Crystal & Symmetry & Functional & Remark & Result \\
\hline
Ni$_6$VO$_8$ (nickel vanadium oxide) & Fm$\bar{3}$m & r2SCAN+U & the magnetic order is undecided & largest atomic magnetic moment 1.67 μB; volume magnetization μ$_{0M}$ 0.08 T \\
Cs$_2$NiO$_3$ (cesium nickel oxide) & Cmcm & r2SCAN+U & - & largest atomic magnetic moment 1.86 μB; volume magnetization μ$_{0M}$ 0.00 T; min(E$_{non}$-FM) − E$_{FM}$ -246 meV per magnetic atom \\
CoNi4Be8 & I4/mmm & r²SCAN & the magnetic order is undecided & largest atomic magnetic moment 0.35 μB; volume magnetization μ$_{0M}$ 0.09 T; abs(P(E$_F$)) 2 %; min(E$_{non}$-FM) − E$_{FM}$ 2 meV per magnetic atom \\
Gd-Mn-Cu compound GdMnCu$_4$ & Cmmm & r²SCAN & the magnetic order is undecided & largest atomic magnetic moment 7.14 μB; volume magnetization μ$_{0M}$ 0.00 T; abs(P(E$_F$)) 0.00 %; min(E$_{non}$-FM) − E$_{FM}$ -87 meV per magnetic atom \\